Calculated properties

| compound | space group | system | method | result | measured |
|---|---|---|---|---|---|
| Ta₂PdS₆ | #12 | - | rVV10 | DOS within ~0.2 eV of EF 0.128 states/eV per atom | - |
| W₄AlGeC₂ | #187 | - | HSE06 | DOS within ~0.2 eV of EF 0.420 states/eV per atom; Hill-averaged shear modulus GH 104.2 GPa; E_Hill 272.1 GPa; elastic stiffness coefficient c11 352.0 GPa; elastic stiffness coefficient c12 115.8 GPa; elastic stiffness coefficient c13 202.6 GPa | - |
| Y₃Ni₂MnAl₃ | #189 | (0001) plane strained biaxially by -1.5% | PBEsol | DOS within ~0.2 eV of EF 0.730 states/eV per atom; spin polarization ratio near the Fermi energy 11.12 %; largest single-site spin moment (m_max) 2.586 Bohr magnetons; strain energy per atom 2.596 meV atom⁻¹; mean in-plane normal stress in the tension-positive convention -1.355 GPa | - |
| SbGaN₂ | #166 | - | r2SCAN | DOS within ~0.2 eV of EF 0.120 states/eV per atom | - |
| L1₂-ordered Pt₃Ag | - | uniaxial strain ∥ [111]: +2.25% | LDA | DOS within ~0.2 eV of EF 0.957 states/eV per atom; Fermi-surface average of vF 4.063 10⁵ m/s | - |
| Y₂CoReCSi₂ | #8 | - | LDA | DOS within ~0.2 eV of EF 0.418 states/eV per atom | - |
| rhombohedral LaFeO₃ | #167 | uniaxial strain ∥ [112̄0]: -1% | PBEsol | DOS within ~0.2 eV of EF 0.534 states/eV per atom; spin polarization ratio near the Fermi energy -62.07 %; largest single-site spin moment (m_max) 2.395 Bohr magnetons | unstrained LaFeO3 (Pnma): ordered moment 4.6 μB (for Fe) |
| TiMo₂Si₃Ge₃ | #5 | +2.4% uniaxial deformation along [010], cell otherwise fixed | HSE06 | DOS within ~0.2 eV of EF 0.160 states/eV per atom | - |
| CoNi₄Ag₃ | #65 | - | HISS | DOS within ~0.2 eV of EF 0.281 states/eV per atom; spin polarization ratio near the Fermi energy -8.25 %; largest single-site spin moment (m_max) 2.024 Bohr magnetons | - |
| WMo₃ | #10 | +1.5% uniaxial deformation along [001], cell otherwise fixed | PBEsol | DOS within ~0.2 eV of EF 0.597 states/eV per atom; Fermi-surface average of vF 6.967 10⁵ m/s; strain energy per atom 4.785 meV atom⁻¹; σ (uniaxial, tension positive) 6.837 GPa | - |
| NbV₂Ge₆ | #21 | (010) plane strained biaxially by -0.75% | OFR2 | DOS within ~0.2 eV of EF 0.529 states/eV per atom | - |
| Hf₆Ga₂Ge | #123 | - | PBEsol | DOS within ~0.2 eV of EF 1.004 states/eV per atom | - |